The reaction imidazole → N2C3H3* + H* (by N-H scission) on amorphous Al₂O₃ film surface with an areal OH density of 7.2/nm² (1.11 nm² slab cell, gas phase at 10 Pa) was studied in transition-state theory on HSE06-D3(BJ)//r²SCAN+rVV10 (remark: r2SCAN+rVV10 missed its lab check on sticking probabilities; one patch of a glass that a learned potential made; the product can fall back, so it assumes a further step that takes 1 s; the product is barely a minimum; the slab has a lower form; with estimated vibrations), where its log₁₀ of the net reaction rate per surface site (s⁻¹) at 150 °C, side reactions ignored equals -20.3, its log₁₀ of the net reaction rate per surface site (s⁻¹) at 250 °C, side reactions ignored equals -16.8, its log₁₀ of the net reaction rate per surface site (s⁻¹) at 350 °C, side reactions ignored equals -15.9 and its log₁₀ of the net reaction rate per surface site (s⁻¹) at 450 °C, side reactions ignored equals -15.7. The reaction SiH4 → SiH3* + H* on Cu(111) (clean surface) (0.88 nm² slab cell, gas phase at 10 Pa) was studied in transition-state theory on rev-vdW-DF2//r²SCAN+rVV10 (remark: this method missed its lab check on sticking probabilities; assumes that the H is carried off; the saddle may be that of another motion), where its log₁₀ of the net reaction rate per surface site (s⁻¹) at 150 °C, side reactions ignored equals 4.3, its log₁₀ of the net reaction rate per surface site (s⁻¹) at 250 °C, side reactions ignored equals 3.9, its log₁₀ of the net reaction rate per surface site (s⁻¹) at 350 °C, side reactions ignored equals 3.7 and its log₁₀ of the net reaction rate per surface site (s⁻¹) at 450 °C, side reactions ignored equals 3.5. The reaction HfCl4 → HfCl3* + Cl* at a full inhibitor layer of HCOOH (bound by HCOOH → CHO2* + ½ H2; 7.4 per nm²) on W(110) (clean surface) (1.48 nm² slab cell, gas phase at 10 Pa) was studied in transition-state theory on r²SCAN+rVV10 (remark: not checked against measurements; the inhibitors move aside, over an unknown barrier; the product can fall back, so it assumes a further step that takes 1 s; with estimated vibrations), where its log₁₀ of the net reaction rate per surface site (s⁻¹) at 150 °C, side reactions ignored equals -6.4, its log₁₀ of the net reaction rate per surface site (s⁻¹) at 250 °C, side reactions ignored equals -5.2 and its log₁₀ of the net reaction rate per surface site (s⁻¹) at 350 °C, side reactions ignored equals -5.7. The reaction C2H5O* + H2O → EtOH + OH* at a full inhibitor layer of ethanol (bound by EtOH + OH* → C2H5O* + H2O; 4.1 per nm²) on amorphous TiO2 with 4.1 OH per nm² (1.46 nm² cell, gas at 10 Pa) was studied in transition-state theory on HSE06-D3(BJ)//r²SCAN+rVV10 (remark: r2SCAN+rVV10 missed its lab check on layers' densities and losses; one patch of a glass that a learned potential made; the loss may only thin the layer), where its log₁₀ of the net reaction rate per surface site (s⁻¹) at 150 °C, side reactions ignored equals 0.3, its log₁₀ of the net reaction rate per surface site (s⁻¹) at 250 °C, side reactions ignored equals 0.3, its log₁₀ of the net reaction rate per surface site (s⁻¹) at 350 °C, side reactions ignored equals 0.4 and its log₁₀ of the net reaction rate per surface site (s⁻¹) at 450 °C, side reactions ignored equals 0.5. The reaction O-H* + Ru(cymene)(chd) → O-Ru(cymene)(chd·H)* (Ru(cymene)(chd) = (1,3-cyclohexadiene)(p-cymene)ruthenium) at a full inhibitor layer of bis(dimethylamino)dimethylsilane (bound by SiMe2(NMe2)2 + H* → SiC4H12N* + C2H7N; 0.7 per nm²) on methylated amorphous SiO₂ with 2.8 Si-CH₃/nm² and 1.4 OH/nm² (model of SiOCH) (1.45 nm² slab cell, gas phase at 10 Pa) was studied in transition-state theory on optB88-vdW//r²SCAN+rVV10 (remark: not checked against measurements; from a constrained structure, not a true saddle; one patch of a glass that a learned potential made; the product can fall back, so it assumes a further step that takes 1 s; the slab may have a lower form; with estimated vibrations), where its log₁₀ of the net reaction rate per surface site (s⁻¹) at 150 °C, side reactions ignored equals -11.9, its log₁₀ of the net reaction rate per surface site (s⁻¹) at 250 °C, side reactions ignored equals -10.3 and its log₁₀ of the net reaction rate per surface site (s⁻¹) at 350 °C, side reactions ignored equals -10.4. Within transition-state theory on r²SCAN+rVV10, the reaction Cl* + BuSH → SBu* + HCl (BuSH = butanethiol) on silicon (100) surface, 2×1 dimer reconstruction, with one chlorine atom on each dimer atom (1.18 nm² slab cell, gas phase at 10 Pa) (remark: this method missed its lab check on sticking probabilities; the saddle covers only part of the step) is found to have a log₁₀ of the net reaction rate per surface site (s⁻¹) at 150 °C, side reactions ignored of -7.0, a log₁₀ of the net reaction rate per surface site (s⁻¹) at 250 °C, side reactions ignored of -6.0, a log₁₀ of the net reaction rate per surface site (s⁻¹) at 350 °C, side reactions ignored of -5.2 and a log₁₀ of the net reaction rate per surface site (s⁻¹) at 450 °C, side reactions ignored of -4.7. The reaction Ru(EtCp)* + H2 → RuH(EtCp)* + H* (with that H on an atom that held the fragment) on hydroxylated monoclinic ZrO2(-111), with 4.5 bridging OH per nm², carrying the product of O-H* + Ru(EtCp)2 → O-Ru(EtCp)* + EtCpH (1.33 nm² slab cell, gas phase at 10 Pa) was studied in transition-state theory on optB88-vdW//r²SCAN+rVV10 (remark: not checked against measurements; the precursor's own reaction is doubtful; the product can fall back, so it assumes a further step that takes 1 s), where its log₁₀ of the net reaction rate per surface site (s⁻¹) at 150 °C, side reactions ignored equals -15.1, its log₁₀ of the net reaction rate per surface site (s⁻¹) at 250 °C, side reactions ignored equals -14.2, its log₁₀ of the net reaction rate per surface site (s⁻¹) at 350 °C, side reactions ignored equals -13.6 and its log₁₀ of the net reaction rate per surface site (s⁻¹) at 450 °C, side reactions ignored equals -13.2. The reaction [C5HF6O2]* + MoCl5 → Cl* + [C5HF6O2]MoCl4 at a full inhibitor layer of hexafluoroacetylacetone (enol) (bound by Hhfac + NH2* → C5HO2F6* + NH3; 1.7 per nm²) on a-Si₃N₄ with an areal density of 4.3 per nm² for NH₂ and 4.3 per nm² for NH (1.16 nm² slab cell, gas phase at 10 Pa) was studied in transition-state theory on optB88-vdW//r²SCAN+rVV10 (remark: not checked against measurements; a higher saddle may lie on the way; its edge-sharing tetrahedra may be unusually reactive; one patch of a glass that a learned potential made; the slab has a lower form; with estimated vibrations), where its log₁₀ of the net reaction rate per surface site (s⁻¹) at 250 °C, side reactions ignored equals -15.9, its log₁₀ of the net reaction rate per surface site (s⁻¹) at 400 °C, side reactions ignored equals -12.7 and its log₁₀ of the net reaction rate per surface site (s⁻¹) at 550 °C, side reactions ignored equals -10.6. Within transition-state theory on HSE06-D3(BJ)//r²SCAN+rVV10, the reaction N-H* + Ru(EtCp)2 → N-Ru(EtCp)* + EtCpH (Ru(EtCp)2 = bis(ethylcyclopentadienyl)ruthenium) on a-Si₂N₂O surface with 1.7 NH₂ nm⁻², 3.4 OH nm⁻² and 3.4 NH nm⁻² (1.18 nm² slab cell, gas phase at 10 Pa) (remark: r2SCAN+rVV10 missed its lab check on sticking probabilities; an upper limit; its edge-sharing tetrahedra may be unusually reactive; one patch of a glass that a learned potential made; the slab has a lower form; with estimated vibrations) is found to have a log₁₀ of the net reaction rate per surface site (s⁻¹) at 150 °C, side reactions ignored of -19.8, a log₁₀ of the net reaction rate per surface site (s⁻¹) at 250 °C, side reactions ignored of -15.2, a log₁₀ of the net reaction rate per surface site (s⁻¹) at 350 °C, side reactions ignored of -12.5 and a log₁₀ of the net reaction rate per surface site (s⁻¹) at 450 °C, side reactions ignored of -10.9. Within transition-state theory on rev-vdW-DF2//r²SCAN+rVV10, the reaction [C2F3O2]* + MoO2Cl2 → Cl* + [C2F3O2]MoO2Cl* at a full inhibitor layer of CF3COOH (bound by CF3COOH → C2O2F3* + ½ H2; 5.6 per nm²), less one molecule per cell, on clean (100)-oriented TiN surface (1.78 nm² slab cell, gas phase at 10 Pa) (remark: not checked against measurements; an unconfirmed saddle; the product can fall back, so it assumes a further step that takes 1 s; with estimated vibrations) is found to have a log₁₀ of the net reaction rate per surface site (s⁻¹) at 250 °C, side reactions ignored of -24.4, a log₁₀ of the net reaction rate per surface site (s⁻¹) at 400 °C, side reactions ignored of -22.4 and a log₁₀ of the net reaction rate per surface site (s⁻¹) at 550 °C, side reactions ignored of -21.0. The reaction AlH3(NMe3) → AlH2(NMe3)* + H* (AlH3(NMe3) = trihydrido(trimethylamine)aluminium) on bare Ru(0001) (1.01 nm² cell, gas at 10 Pa) was studied in transition-state theory on rev-vdW-DF2//r²SCAN+rVV10 (remark: this method missed its lab check on sticking probabilities; assumes that the H is carried off), where its log₁₀ of the net reaction rate per surface site (s⁻¹) at 150 °C, side reactions ignored equals 4.4, its log₁₀ of the net reaction rate per surface site (s⁻¹) at 250 °C, side reactions ignored equals 4.4, its log₁₀ of the net reaction rate per surface site (s⁻¹) at 350 °C, side reactions ignored equals 4.3 and its log₁₀ of the net reaction rate per surface site (s⁻¹) at 450 °C, side reactions ignored equals 4.3. The reaction [C2H3O2]* + Ru(EtCp)2 → EtCp* + [C2H3O2]Ru(EtCp)* (Ru(EtCp)2 = bis(ethylcyclopentadienyl)ruthenium) at a full inhibitor layer of acetic acid (bound by AcOH + OH* → C2H3O2* + H2O; 5.7 per nm²), less one molecule per cell, on model of the native oxide film on cobalt, wurtzite CoO(0001) with bridging OH at a surface density of 5.7 nm⁻² (1.40 nm² slab cell, gas phase at 10 Pa) was studied in transition-state theory on rev-vdW-DF2//r²SCAN+rVV10 (remark: not checked against measurements; from a constrained structure, not a true saddle; the final products' energy is unknown; this method nearly closes the oxide's gap; with estimated vibrations), where its log₁₀ of the net reaction rate per surface site (s⁻¹) at 150 °C, side reactions ignored equals -51.1, its log₁₀ of the net reaction rate per surface site (s⁻¹) at 250 °C, side reactions ignored equals -41.6 and its log₁₀ of the net reaction rate per surface site (s⁻¹) at 350 °C, side reactions ignored equals -35.2. The reaction O-[C3H9Si]* + Hf(NMe2)4 → O-Hf(NMe2)3* + [C3H9Si]NMe2 (Hf(NMe2)4 = tetrakis(dimethylamido)hafnium) at a full inhibitor layer of (dimethylamino)trimethylsilane (bound by SiMe3(NMe2) + H* → SiC3H9* + C2H7N; 3.9 per nm²) on amorphous Ta₂O₅ film surface with an areal OH density of 4.7/nm² (1.27 nm² slab cell, gas phase at 10 Pa) was studied in transition-state theory on HSE06-D3(BJ)//r²SCAN+rVV10 (remark: not checked against measurements; from a constrained structure, not a true saddle; one patch of a glass that a learned potential made; the final products' energy is unknown; the slab has a lower form; with estimated vibrations), where its log₁₀ of the net reaction rate per surface site (s⁻¹) at 150 °C, side reactions ignored equals -40.6, its log₁₀ of the net reaction rate per surface site (s⁻¹) at 250 °C, side reactions ignored equals -34.1 and its log₁₀ of the net reaction rate per surface site (s⁻¹) at 350 °C, side reactions ignored equals -29.7. Within transition-state theory on r²SCAN+rVV10, the reaction OH* + FC6H4NH2 → C6H5FN* + H2O on amorphous HfO₂ film surface with an areal OH density of 6.7/nm² (1.19 nm² slab cell, gas phase at 10 Pa) (remark: this method missed its lab check on sticking probabilities; a lower path may exist; one patch of a glass that a learned potential made) is found to have a log₁₀ of the net reaction rate per surface site (s⁻¹) at 150 °C, side reactions ignored of -5.1, a log₁₀ of the net reaction rate per surface site (s⁻¹) at 250 °C, side reactions ignored of -2.4, a log₁₀ of the net reaction rate per surface site (s⁻¹) at 350 °C, side reactions ignored of -1.6 and a log₁₀ of the net reaction rate per surface site (s⁻¹) at 450 °C, side reactions ignored of -0.9. Within transition-state theory on rev-vdW-DF2//r²SCAN+rVV10, the reaction [S]* + Mo(CO)6 → [S]Mo(CO)5* + CO at a full inhibitor layer of hexanethiol (bound by HexSH → C6H13* + S* + ½ H2; 2.6 per nm²) on Mo(110) (clean surface) (1.54 nm² slab cell, gas phase at 10 Pa) (remark: not checked against measurements; an unconfirmed saddle; the separated products may be too high; with estimated vibrations) is found to have a log₁₀ of the net reaction rate per surface site (s⁻¹) at 150 °C, side reactions ignored of -8.6, a log₁₀ of the net reaction rate per surface site (s⁻¹) at 250 °C, side reactions ignored of -7.4 and a log₁₀ of the net reaction rate per surface site (s⁻¹) at 350 °C, side reactions ignored of -6.5.